First-principles data

According to HSE06, triclinic Ag3NiCo3Ru in P1 (53% unlike-species pairs, P1 ordering) (remark: doubtful: it includes the strain energy of another functional's geometry) has an energy relative to the P1 order with 40% unlike pairs of 7.447 meV/atom.